QSGW run on CsNaPH in P3m1, no. 156 finished: calculated band gap = 2.9 eV
HISS run on Cs2HgI in Cmcm, no. 63 finished: volume = 58 Å³ per atom
rVV10 run on Sr3Bi2Se4Te2 in R-3m, no. 166, constrained to the Sr3Bi2S4Te2 lattice finished: lowest optical phonon at the zone centre (negative if imaginary) = 29.44 cm⁻¹
r2SCAN+SOC run on AgCu in Amm2, no. 38 finished: density of states within about 0.2 eV of the Fermi level = 0.314 states/eV per atom
hybrid DFT (HSE06) run on Zr4CN2O in P2/m, no. 10, constrained to the Ti4CN2O lattice finished: calculated band gap = 0.0 eV
AM05 run on PbZn4SeTe4 in R3m finished: electron effective mass = 0.69 electron masses
PBEsol+DMFT run on Fe5Ga in C2/m, no. 12, uniaxial strain ε = +0.8% along [010] finished: largest lasting moment of a d shell in the paramagnet = 1.978 μB, largest instantaneous moment of a d shell = 2.434 μB
optB88-vdW run on Ag2Zn in I4/mmm, +2.4% biaxial strain in the (100) plane finished: volume = 17 Å³ per atom
PBEsol+SOC run on FePd2Cu in Fmmm, no. 69 finished: magnetic moment = 0.9 μB per atom
SCAN run on AuAlS2 in R-3m, no. 166 (remark: doubtful: it includes the strain energy of another functional's geometry) finished: formation energy = -0.9 eV per atom
LAK run on Mg2ScSn in P4/mmm, no. 123, at 6 GPa finished: volume = 20 Å³ per atom
PET-OMat-S (machine-learned potential) run on TiMoC in P31m, no. 157 (remark: without LO-TO splitting) finished: highest zone-center phonon = 667 cm⁻¹
DFT (LDA) run on Pt2Ag3 in R-3m, no. 166 finished: density of states within about 0.2 eV of the Fermi level = 0.387 states/eV per atom
DFT-PBEsol run on Ti4Si3C in Pm-3m (remark: doubtful: the cell and its end members may not have kept one structure) finished: energy of mixing from TiC and TiSi in the Fm-3m structure = 297.7 meV/atom
LAK run on RbNa2Sc3Se6 in Cm, no. 8 (remark: doubtful: it includes the strain energy of another functional's geometry) finished: formation energy = -1.7 eV per atom
PET-OMat-S (machine-learned potential) run on stannite Cu2HgSnS4 finished: volume = 22 Å³ per atom